Calculated properties

Task: estimate the HLE17 result for a (110)-oriented surface of Sc-Ni-Cu compound ScNiCu [I4mm] (slab thickness = 11.3 Å).
Answer: electronic DOS in a window of about ±0.2 eV centered on the Fermi energy 0.645 states/eV per atom

Task: estimate the r2SCAN meta-GGA result for WLi3O3F3 [R3].
Answer: computed Eg 5.03 eV

Q: What does HSE06 hybrid DFT give for Pb substituting for Si (site 3 of 5) in Sn3Ge4Si5 [Pm] (1 in 10)?
A: The computed widest gap in the density of states around EF is 0.402 eV and the computed HOMO-LUMO gap is 0.402 eV.

Q: What does WC give for a (311)-oriented surface of α′-InAg3 [Pm-3m] (slab thickness = 3.7 Å) (remark: doubtful)?
A: The electronic DOS in a window of about ±0.2 eV centered on the Fermi energy is 0.468 states/eV per atom.

Q: What does DFT (PBEsol) give for the calcium hafnium lead oxide Ca2HfPbO6 [P21/c] (remark: doubtful)?
A: The mh* (harmonic average over directions) is 1.266 m₀.

Task: estimate the DFT (PBEsol) result for a neutral Zn interstitial in MgZn2SeTe2 [P3m1] (24-atom cell, from the pure elements).
Answer: formation energy E_f 1.91 eV

Q: What does DFT (PBEsol) give for Zn2Cd8SeS7Te2 [C2]?
A: The conduction-band effective mass is 0.08 m₀.

Q: What does r2SCAN meta-GGA give for a (100)-oriented surface of In-Au-Sn compound InAu3Sn [Pmmn] (slab thickness = 3.7 Å) (remark: doubtful)?
A: The electronic DOS in a window of about ±0.2 eV centered on the Fermi energy is 0.269 states/eV per atom.

Q: What does r2SCAN+SOC give for rhombohedral Sb [R-3m] (remark: doubtful: the k-mesh, or the interpolation on it, may be too coarse)?
A: The electronic DOS in a window of about ±0.4 eV centered on the Fermi energy is 0.127 states/eV per atom.

Task: estimate the vdW-DF-C09 result for V_Ta[0] in tantalum niobium carbide TaNbC [P3m1] (27-site supercell, all Δμ = 0 relative to the elemental phases) (remark: doubtful: it includes the strain energy of another functional's geometry).
Answer: formation energy E_f 5.49 eV

Task: estimate the HSE06 hybrid DFT result for V_Pb[0] (site 3 of 4) in lead tin sulfide Pb4Sn3S7 [Cm] (42-site supercell, all Δμ = 0 relative to the elemental phases) (remark: doubtful: it includes the strain energy of another functional's geometry).
Answer: formation energy E_f 1.16 eV

Q: What does WC give for Mg_In[0] in strontium magnesium indium germanide SrMg2InGe [I4mm] (supercell size: 25 atoms)?
A: The electronic DOS in a window of about ±0.4 eV centered on the Fermi energy is 0.273 states/eV per atom.